- Cd₆HgTe₇ [R3m], V(Cd)[0] (site 6 of 6), 42-site supercell: DFT-HSE06 calculated widest gap near the Fermi level 0.862 eV, calculated gap between filled and empty levels 0.000 eV
- ZrBrCl, Se substituting for Cl in a sheet, 8.33% Se: HISS (remark: doubtful: the step to a band edge, which was taken from another method's bands, may not hold here) calculated widest gap near the Fermi level 1.085 eV, calculated gap between filled and empty levels 1.085 eV
- SrCaMgPAs [Cmc21]: DFT-HSE06 calculated widest gap near the Fermi level 1.870 eV, calculated gap between filled and empty levels 1.870 eV
- magnesium selenate [Pnma]: DSH calculated widest gap near the Fermi level 8.409 eV, calculated gap between filled and empty levels 8.409 eV
- Mg₃Zn₃S₄Se₂ [P3m1], Ga(Zn) (site 2 of 3), on 1 of 12 sublattice sites: DFT (LDA) (remark: doubtful: the moment doesn't fit the electron count, so bands are partly filled on this k-mesh) calculated widest gap near the Fermi level 1.012 eV, calculated gap between filled and empty levels 0.000 eV
- SrTcO3 [C2/m, #12], Ga at the Tc position, site fraction 1/6: DFT-r2SCAN calculated widest gap near the Fermi level 0.372 eV, calculated gap between filled and empty levels 0.372 eV
- Rb3NiO2 [P42/mnm], Co substituting for Ni, 1 in 4: DFT-HSE06 calculated widest gap near the Fermi level 2.349 eV, calculated gap between filled and empty levels 2.349 eV, net spin moment of the cell 5 μB, largest spin moment on one atom 1.878 μB
- Sc₄InAlN₆ [P2/m]: DFT-HSE06 calculated widest gap near the Fermi level 1.915 eV, calculated gap between filled and empty levels 1.915 eV